compound  symmetry  functional  result
C20H11N3  P-1  r2SCAN+SOC  valence spin splitting 0.00 meV; valence spin splitting coefficient α 0.00 eV Å; conduction spin splitting 0.00 meV; conduction spin splitting coefficient α 0.00 eV Å
orthorhombic Cs<sub>2</sub>Ce<sub>2</sub>S<sub>5</sub>  #64  HSE06 hybrid DFT  calculated least direct gap 1.46 eV; calculated band gap with spin-orbit coupling 1.29 eV; calculated least direct gap with spin-orbit coupling 1.29 eV
SrCr2P2  I4/mmm  r2SCAN meta-GGA  absorption of a small sphere in water (400 to 700 nm) 17 μm²/μm³; absorption of a small sphere in water (700 to 1350 nm) 11 μm²/μm³
tetragonal Ba<sub>2</sub>NiRh<sub>3</sub>Sn<sub>4</sub>  #115  r2SCAN meta-GGA  mean Bader basin volume (Ba) 25.3 Å³; mean Bader basin volume (Ni) 17.6 Å³; mean Bader basin volume (Rh) 23.9 Å³; mean Bader basin volume (Sn) 23.1 Å³